Simulation summary

Task: estimate the r²SCAN molecular dynamics result for the recoil ejection of AlF from the surface of initially clean Al(111) surface with F at a coverage of 10.9 × 10¹⁴ cm⁻² (4.375 eV outward recoil normal to the surface applied to all of AlF including shared ligands, one trajectory, 6 Al-Al and 1 F-Al bonds to the surface, Al 4.28 Å below the highest atom, A = 0.83 nm², T = 0 K).
Answer: maximum slab-atom displacement d_max as the AlF clears the surface 2.42 Å